DFT results

Task: estimate the r2SCAN+rVV10 result for monoclinic MnSb7As24Te48 (Cm, #8).
Answer: formation energy per atom 0.0 eV per atom

Q: What does r2SCAN give for rhombohedral CuPdBa2 (R3m, #160)?
A: The formation energy per atom is -0.3 eV per atom.

Q: What does r2SCAN+rVV10 give for monoclinic Er2C2Te (C2/m, #12)?
A: The formation energy per atom is -0.9 eV per atom.

Q: What does r2SCAN+rVV10 give for orthorhombic Zn2MgTe3 (Imm2, #44)?
A: The formation energy per atom is -0.7 eV per atom.